crystal, symmetry, case, theory, remark, result
In2Al4As5P, P3m1, -, PBEsol, -, V/N 24.1 Å3/atom
Ag7Cd, Fm-3m, -, SevenNet-0 (machine-learned potential), -, V/N 18.4 Å3/atom
InPtSi, Pnma, -, TM, -, V/N 17.4 Å3/atom
TiReCo4, F-43m, -, MACE-MPA-0 (machine-learned potential), -, V/N 12.1 Å3/atom
Fe6Cu3PdNi2, P4/mmm, "biaxial ε∥ = -1.5%, (001) plane", PET-OMat-S (machine-learned potential), -, V/N 11.8 Å3/atom
AgSbO2, Pma2, -, HSE06+D3(BJ), -, calculated E_gap 2.41 eV
TlInF6, R-3, -, r²SCAN, -, theoretical density 5.993 g/cm^3; mean nearest-neighbor separation 2.095 Å; a 5.241 Å; lattice constant c 15.14 Å; avg. NN distance at the Tl site (6 neighbors) 2.172 Å
NiO2, I4_1/amd, -, r2SCAN+rVV10, -, V/N 9.7 Å3/atom
BaLa5Te8, I-4, -, r²SCAN, -, DOS near EF (about ±0.4 eV) 0.746 states/eV per atom; Hill shear modulus 24.29 GPa; Young's modulus E in the Hill approximation 62.32 GPa; c11 89.19 GPa; c12 27.47 GPa; c13 26.10 GPa
Ba2PtNi3, R-3m, [0001] axis strained uniaxially by +2%, PBEsol, -, V/N 18.1 Å3/atom
TiNi3Ge2, P6_3/mmc, [0001] axis strained uniaxially by -2.4%, r²SCAN, -, a 4.028 Å; lattice constant c 10.60 Å; theoretical density 8.232 g/cm^3; mean nearest-neighbor separation 2.431 Å; minimum distance from Ti to its nearest neighbors 2.650 Å; largest Ti–ligand distance in the first coordination shell 2.799 Å
La4InGaN2, P-6m2, -, MACE-MPA-0 (machine-learned potential), -, c44 23.99 GPa; Poisson's ratio (Voigt–Reuss–Hill average) 0.325; polycrystalline longitudinal elastic wave velocity vl 3.464 km/s; S-wave velocity of the polycrystalline material 1.763 km/s; Debye temperature (elastic) 202.3 K
ordered In0.5Al0.5BP2, P3m1, -, HSE12, -, calculated E_gap 0.67 eV
Tl2NiCl5, I4mm, -, HSE06, -, ΔHf -0.94 eV per atom
K3In2Br5, I4/mmm, "biaxially strained by -3.6% in the (100) plane, cell otherwise fixed", r²SCAN, -, electron effective mass 0.33 mₑ
Cd6ZnS2Se5, R3m, -, PBEsol, -, electron effective mass 0.07 mₑ
CH8N4O4S, P-1, at 2 GPa, rVV10, doubtful, hole effective mass (harmonic mean over directions) 8.206 mₑ
Cr4Al11, P-1, at a pressure of 12 GPa, r²SCAN, "doubtful: the cells may differ in a second way, such as a distortion that only some of them made, so their differences needn't come from the stated change", V/N 13.2 Å3/atom
Hf4Fe3Co, P4/mmm, -, PBEsol, -, calculated E_gap 0.00 eV
CaGa4O7, C2/c, "+1.5% uniaxial strain along [010], other dimensions held", GLLB-SC, -, electron effective mass 0.42 mₑ
CoCuSb, F-43m, -, optPBE-vdW, -, ΔHf 0.30 eV per atom
Co4Pd, I4/mmm, -, MEAM (force field), -, bulk modulus B0 221 GPa
Ag2Cu2TiS4, I-42m, -, r²SCAN, -, frequency of the lowest Γ-point optical mode (negative values denote imaginary frequencies) 46.61 cm⁻¹
NiCo6Pt, P-6m2, -, r2SCAN+rVV10, -, net spin moment 1.50 μ_B/atom
In2GaTe2S, P4mm, at 3 GPa, r2SCAN+D3(BJ), -, V/N 26.3 Å3/atom
BaMgS2, Pmmn, -, MACE-MPA-0 (machine-learned potential), -, frequency of the lowest Γ-point optical mode (negative values denote imaginary frequencies) 52.69 cm⁻¹
Ni3Ag5, Cmmm, ferromagnetic (100) sheets with alternating magnetization, MS-PBEl, -, calculated E_gap 0.00 eV
MoMnFeZn, F-43m, "biaxial ε∥ = -3%, (001) plane", PBEsol+DMFT, -, maximum dynamically screened moment of a d shell in the paramagnetic state 0.899 μB; max. instantaneous d moment 2.133 μB; mass enhancement m*/m 1.756
ScPbIO6, P312, -, QSGW, -, calculated min. direct gap 4.924 eV
HfCr4Al3, P4/mmm, on the lattice of TaCr4Al3, HSE06, -, DOS near EF (about ±0.2 eV) 0.347 states/eV per atom; spin polarization near EF -58.58 %; largest atomic spin magnetic moment 3.181 μB
B2Al5As4Bi3, R3m, at a pressure of 1 GPa, PBEsol, -, DOS near EF (about ±0.4 eV) 0.157 states/eV per atom
Ge7S2SeTe4, R3m, -, OFR2, -, calculated min. direct gap 0.662 eV